Simulation summary

Calculations on Ba2CaWO6 [I4/m, #87] (-4.5% biaxial (110) strain at constant perpendicular cell length) with r2SCAN yield a strain-induced change in total energy of 70.50 meV per atom and an avg. in-plane stress (+ = tension) of -18.62 GPa.
Calculations on Ba2LaIrO6 [R-3] (+2.4% biaxial strain in the (0001) plane, other dimensions held) with PET-OMat-S (machine-learned potential) yield a strain-induced change in total energy of 14.99 meV per atom and an avg. in-plane stress (+ = tension) of 5.831 GPa.
With PBE, we obtain for Ca6SiGeO2 [Imm2, #44] (uniaxial strain ∥ [100]: +0.8%) a strain-induced change in total energy of 0.426 meV per atom and a σ_uniaxial (tensile > 0) of 0.901 GPa.
With WC, we obtain for MgZnO2 [P3m1, #156] (+2% biaxial (0001) strain at constant perpendicular cell length) a strain-induced change in total energy of 8.774 meV per atom and an avg. in-plane stress (+ = tension) of 5.708 GPa.
With GFN1-xTB (tight binding), we obtain for Sn5Si7 [Cm, #8] ((001) biaxial strain, ε = -1%) a strain-induced change in total energy of 1.829 meV per atom and an avg. in-plane stress (+ = tension) of -1.035 GPa.
With PET-OMat-S (machine-learned potential), we obtain for In2GaN3 [P3m1, #156] ((0001) biaxial strain, ε = -3%) a strain-induced change in total energy of 22.72 meV per atom and an avg. in-plane stress (+ = tension) of -8.720 GPa.
Calculations on Nb4AsP3 [C2, #5] (+2.25% biaxial (010) strain at constant perpendicular cell length) with PET-MAD-S 1.6 (machine-learned potential) yield a strain-induced change in total energy of 20.62 meV per atom and an avg. in-plane stress (+ = tension) of 8.656 GPa.
Calculations on a two-dimensional crystal of Hf6S10TeSe (+3% in-plane biaxial strain) with PET-OMat-S (machine-learned potential) yield a strain-induced change in total energy of 18.66 meV per atom and an average in-plane stress (tensile positive) of 2.393 N/m.
Calculations on calcium-ferrite-type CaCo2O4 (uniaxial strain ∥ [100]: -1%) with r2SCAN yield a strain-induced change in total energy of 0.998 meV per atom and a σ_uniaxial (tensile > 0) of -3.151 GPa.
With r2SCAN, we obtain for In4Ga2As3Sb3 [C2, #5] (uniaxial strain ∥ [001]: +2.4%) a strain-induced change in total energy of 2.747 meV per atom and a σ_uniaxial (tensile > 0) of 1.287 GPa.
Calculations on TaTi3Si4 [Pmmm, #47] ((001) biaxial strain, ε = +1.5%) with PET-MAD-S 1.6 (machine-learned potential) yield a strain-induced change in total energy of 4.199 meV per atom and an avg. in-plane stress (+ = tension) of 3.055 GPa.
Calculations on delta-Ni5Ga3 (uniaxial strain ∥ [001]: +1%) with PET-OMAD-S (machine-learned potential) yield a strain-induced change in total energy of 0.488 meV per atom and a σ_uniaxial (tensile > 0) of 1.403 GPa.
Calculations on LaMnGa2 [P4/mmm] (-1.2% biaxial strain in the (001) plane) with MACE-MPA-0 (machine-learned potential) yield a strain-induced change in total energy of 1.610 meV per atom and an avg. in-plane stress (+ = tension) of -1.039 GPa.
With rev-vdW-DF2, we obtain for Sc2Ge2Te5 [P-3m1] (-4.5% uniaxial strain along [1-100], other dimensions held) a strain-induced change in total energy of 15.64 meV per atom and a σ_uniaxial (tensile > 0) of -3.981 GPa.
Calculations on CeZr [R-3m, #166] ((0001) biaxial strain, ε = +1%) with SevenNet-0 (machine-learned potential) yield a strain-induced change in total energy of 0.168 meV per atom and an avg. in-plane stress (+ = tension) of 0.095 GPa.
With PBEsol, we obtain for paraelectric LiNbO3 ((0001) biaxial strain, ε = -3%) a strain-induced change in total energy of 18.04 meV per atom and an avg. in-plane stress (+ = tension) of -9.551 GPa.
With optB88-vdW, we obtain for WSTe [P-6m2, #187] (uniaxial strain ∥ [11-20]: +1.2%) (remark: doubtful: it includes the strain energy of another functional's geometry) a strain-induced change in total energy of -4.967 meV per atom.
With MACE-MPA-0 (machine-learned potential), we obtain for NaBiS2 [I41/amd] (+2.4% uniaxial strain along [100], other dimensions held) a strain-induced change in total energy of 4.588 meV per atom and a σ_uniaxial (tensile > 0) of 2.434 GPa.
Calculations on InGaO3 [Cm, #8] (uniaxial strain ∥ [001]: +1.6%) with PBEsol yield a strain-induced change in total energy of 1.280 meV per atom and a σ_uniaxial (tensile > 0) of 2.174 GPa.
With PBE+D3(BJ), we obtain for CuPt-ordered InGaSb2 [R3m, #160] (+2% axial strain along [0001] at fixed cross-section) a strain-induced change in total energy of 3.309 meV per atom and a σ_uniaxial (tensile > 0) of 1.671 GPa.
Calculations on LiMg2 [P6_3/mmc, #194] (uniaxial strain ∥ [0001]: -2%) with PBE yield a strain-induced change in total energy of 1.767 meV per atom and a σ_uniaxial (tensile > 0) of -1.202 GPa.
Calculations on anti-Th3P4-type La4Sb3 (uniaxial strain ∥ [111]: -1.6%) with PET-OMAD-S (machine-learned potential) yield a strain-induced change in total energy of 1.183 meV per atom and a σ_uniaxial (tensile > 0) of -0.716 GPa.
With SevenNet-l3i5 (machine-learned potential), we obtain for SnSiC2 [P6_3mc, #186] (uniaxial strain ∥ [11-20]: -1.5%) a strain-induced change in total energy of 2.152 meV per atom and a σ_uniaxial (tensile > 0) of -3.485 GPa.
With rigid-ion Morse (force field), we obtain for MgZn2O3 [I-4m2, #119] ((001) biaxial strain, ε = +2.4%) a strain-induced change in total energy of 2.575 meV per atom and an avg. in-plane stress (+ = tension) of 1.341 GPa.